When trigonal Ti2MnSr3O9 [No. 164] is calculated with r2SCAN+U, the net spin moment is 0.0 μB per atom.
When tetragonal CuRh3Sr2As4 [No. 115] is calculated with DFT (r2SCAN), the mean Bader basin volume V_Bader of Sr is 17.5 Å^3, the mean Bader basin volume V_Bader of Rh is 19.5 Å^3, the mean Bader basin volume V_Bader of Cu is 14.5 Å^3 and the mean Bader basin volume V_Bader of As is 20.1 Å^3.